r2SCAN gives LaY intermetallic (space group #59) a formation energy per atom of 0.05 eV atom⁻¹.

r2SCAN gives the lithium gallium fluoride LiGaF$_3$ (space group #2) a formation energy per atom of -2.81 eV atom⁻¹.